First-principles data

amorphous InGaZnO4 of low density (5.53 g/cm³), H atom (neighbours Ga at 1.60 Å (which has 3 O), Zn at 1.87 Å (4 O), In at 2.44 Å (4 O); nearest O at 2.63 and 2.65 Å) at an O vacancy holding one H (charge 0; as H on metal; the missing O was bonded to 1 In, 1 Ga and 1 Zn; nearest metals Ga at 1.7 Å, Zn at 2.2 Å, In at 2.3 Å, Ga at 2.8 Å and Ga at 3.3 Å) by r2SCAN meta-GGA (remark: not checked against measurements; a learned potential made the glass; it may ionize in a larger cell; this form is never the stable one in HSE06) → one-third of the trace of the ¹H hyperfine tensor 22.1 MHz, smallest-magnitude principal value of the ¹H hyperfine tensor 16.1 MHz, ¹H hyperfine coupling tensor principal component (intermediate in magnitude) 16.3 MHz, ¹H A-tensor principal value (largest by absolute value) 33.9 MHz
amorphous In-Ga-Zn-O (In:Ga:Zn = 4:1:1), H atom (neighbours Ga at 1.72 Å (which has 2 O), In at 2.07 Å (5 O), In at 2.34 Å (5 O); nearest O at 2.58 and 2.86 Å) at an O vacancy holding one H (charge 0; as H on metal; the missing O was bonded to 3 In; nearest metals Ga at 2.0 Å, In at 2.3 Å, In at 2.3 Å, In at 2.6 Å and In at 3.7 Å) by LAK on r2SCAN geometries (remark: not checked against measurements; a learned potential made the glass; the structure isn't a minimum in HSE06; it may ionize in a larger cell; this form is never the stable one in HSE06) → one-third of the trace of the ¹H hyperfine tensor 89 MHz, smallest-magnitude principal value of the ¹H hyperfine tensor 83.0 MHz, ¹H hyperfine coupling tensor principal component (intermediate in magnitude) 85.0 MHz, ¹H A-tensor principal value (largest by absolute value) 100 MHz
amorphous In-Ga-Zn oxide (In:Ga:Zn = 2:1:1), H atom (neighbours In at 2.02 Å (which has 5 O), Zn at 2.02 Å (3 O), In at 2.09 Å (4 O); nearest O at 2.43 and 2.54 Å) at an O vacancy with one H 2.0 Å away (charge 0; as H on metal; the missing O was bonded to 2 In and 2 Zn; the metals nearest to the vacant site are In at 2.1 Å, In at 2.2 Å, Zn at 2.2 Å, Zn at 2.4 Å and Zn at 3.4 Å) by r2SCAN meta-GGA (remark: not checked against measurements; a learned potential made the glass; it may ionize in a larger cell; this form is never the stable one in HSE06) → one-third of the trace of the ¹H hyperfine tensor 64.3 MHz, smallest-magnitude principal value of the ¹H hyperfine tensor 61.1 MHz, ¹H hyperfine coupling tensor principal component (intermediate in magnitude) 61.8 MHz, ¹H A-tensor principal value (largest by absolute value) 69.8 MHz
amorphous In-Ga-Zn-O (In:Ga:Zn = 5:1:6), H atom (neighbours Zn at 1.62 Å (which has 3 O), Zn at 1.81 Å (4 O), Zn at 1.90 Å (4 O); nearest O at 2.30 and 2.56 Å) at an O vacancy with one H 4.0 Å away (charge 0; as H on metal; the missing O was bonded to 4 Zn; the metals nearest to the vacant site are Zn at 1.7 Å, Zn at 1.9 Å, Zn at 2.0 Å, In at 2.5 Å and Zn at 3.2 Å) by HSE06 on r2SCAN geometries (remark: not checked against measurements; a learned potential made the glass; it may ionize in a larger cell; this form is never the stable one in HSE06) → one-third of the trace of the ¹H hyperfine tensor 18 MHz, smallest-magnitude principal value of the ¹H hyperfine tensor 16.9 MHz, ¹H hyperfine coupling tensor principal component (intermediate in magnitude) 17.6 MHz, ¹H A-tensor principal value (largest by absolute value) 19.4 MHz
amorphous In-Ga-Zn-O (In:Ga:Zn = 2:1:2), H atom (neighbours Ga at 1.61 Å (which has 3 O), Zn at 1.86 Å (3 O); nearest O at 2.65 and 2.72 Å) at an O vacancy holding one H (charge 0; as H on metal; the missing O was bonded to 2 Ga and 1 Zn; nearest metals Ga at 1.7 Å, Zn at 1.9 Å, Ga at 2.3 Å, Zn at 3.0 Å and In at 3.4 Å) by r2SCAN meta-GGA (remark: not checked against measurements; a learned potential made the glass; it may ionize in a larger cell; this form is never the stable one in HSE06) → one-third of the trace of the ¹H hyperfine tensor 76.2 MHz, smallest-magnitude principal value of the ¹H hyperfine tensor 71.0 MHz, ¹H hyperfine coupling tensor principal component (intermediate in magnitude) 72.6 MHz, ¹H A-tensor principal value (largest by absolute value) 85.0 MHz
amorphous ternary oxide containing gallium and zinc in a mole ratio of 5 to 1, H atom (no metal; nearest O at 2.75 and 2.83 Å; H at 0.746 Å) at an O vacancy with two H 2.3 and 2.4 Å away (charge +1; as H2; the missing O was bonded to 3 Ga; the metals nearest to the vacant site are Ga at 1.7 Å, Ga at 2.6 Å, Ga at 2.8 Å, Ga at 2.9 Å and Ga at 3.4 Å) by LAK on r2SCAN geometries (remark: not checked against measurements; a learned potential made the glass; this form is never the stable one in HSE06) → one-third of the trace of the ¹H hyperfine tensor 4.2 MHz, smallest-magnitude principal value of the ¹H hyperfine tensor 1.2 MHz, ¹H hyperfine coupling tensor principal component (intermediate in magnitude) 2.7 MHz, ¹H A-tensor principal value (largest by absolute value) 8.6 MHz
amorphous In-Ga-Zn-O (In:Ga:Zn = 2:1:3), H atom (neighbours Zn at 1.66 Å (which has 2 O), In at 1.79 Å (5 O); nearest O at 2.62 and 2.64 Å) at an O vacancy with one H 3.0 Å away (charge 0; as H on metal; the missing O was bonded to 2 In and 2 Zn; the metals nearest to the vacant site are In at 1.8 Å, Zn at 2.1 Å, Zn at 2.1 Å, Zn at 2.5 Å and Zn at 3.4 Å) by HSE06 on r2SCAN geometries (remark: not checked against measurements; a learned potential made the glass; the structure isn't a minimum in HSE06; this form is never the stable one in HSE06) → one-third of the trace of the ¹H hyperfine tensor 17.5 MHz, smallest-magnitude principal value of the ¹H hyperfine tensor 15.8 MHz, ¹H hyperfine coupling tensor principal component (intermediate in magnitude) 16.2 MHz, ¹H A-tensor principal value (largest by absolute value) 20.6 MHz
amorphous In-Ga oxide (In:Ga = 1:5), H atom (neighbours Ga at 1.54 Å (which has 3 O), Ga at 2.02 Å (5 O); nearest O at 2.32 and 2.46 Å) at an O vacancy holding one H (charge 0; as H on metal; the missing O was bonded to 3 Ga; nearest metals Ga at 1.9 Å, Ga at 1.9 Å, Ga at 2.5 Å, Ga at 3.3 Å and Ga at 3.5 Å) by LAK on r2SCAN geometries (remark: not checked against measurements; a learned potential made the glass; this form is never the stable one in HSE06) → one-third of the trace of the ¹H hyperfine tensor 4.3 MHz, smallest-magnitude principal value of the ¹H hyperfine tensor 2.9 MHz, ¹H hyperfine coupling tensor principal component (intermediate in magnitude) 3.3 MHz, ¹H A-tensor principal value (largest by absolute value) 6.7 MHz
amorphous In-Ga-Zn-O (In:Ga:Zn = 1:1:2), H atom (neighbours Zn at 1.80 Å (which has 3 O), In at 1.87 Å (5 O), In at 2.38 Å (4 O); nearest O at 2.63 and 2.75 Å) at an O vacancy holding one H (charge 0; as H on metal; the missing O was bonded to 3 In and 1 Zn; nearest metals Zn at 1.9 Å, In at 2.0 Å, In at 2.3 Å, In at 2.6 Å and Zn at 3.7 Å) by HSE06 on r2SCAN geometries (remark: not checked against measurements; a learned potential made the glass; it may ionize in a larger cell; this form is never the stable one in HSE06) → one-third of the trace of the ¹H hyperfine tensor 57 MHz, smallest-magnitude principal value of the ¹H hyperfine tensor 48.8 MHz, ¹H hyperfine coupling tensor principal component (intermediate in magnitude) 49.8 MHz, ¹H A-tensor principal value (largest by absolute value) 72.4 MHz
amorphous Ga-Zn oxide (Ga:Zn = 1:1), H atom (neighbours Zn at 1.68 Å (which has 3 O), Zn at 1.72 Å (3 O); nearest O at 2.60 and 2.82 Å) at an O vacancy holding one H (charge 0; as H on metal; the missing O was bonded to 1 Ga and 3 Zn; nearest metals Zn at 1.9 Å, Zn at 2.1 Å, Ga at 2.1 Å, Zn at 3.0 Å and Ga at 3.3 Å) by r2SCAN meta-GGA (remark: not checked against measurements; a learned potential made the glass; the structure isn't a minimum in HSE06; it may ionize in a larger cell; this form is never the stable one in HSE06) → one-third of the trace of the ¹H hyperfine tensor 14.4 MHz, smallest-magnitude principal value of the ¹H hyperfine tensor 13.1 MHz, ¹H hyperfine coupling tensor principal component (intermediate in magnitude) 13.2 MHz, ¹H A-tensor principal value (largest by absolute value) 16.9 MHz